Computed values

GGA-PBEsol run on TaTiSi2 [Cmmm] finished: volumetric mass density = 7.917 g/cm³, average nearest-neighbor distance ⟨d_NN⟩ = 2.563 Å, lattice parameter along the a axis = 3.543 Å, b-axis length = 4.497 Å, c = 7.504 Å, average nearest-neighbor distance at the 12-coordinate Ta site = 2.813 Å
GGA-PBE run on Ge4Si [C2/m] finished: mean atomic volume = 23 Å3/atom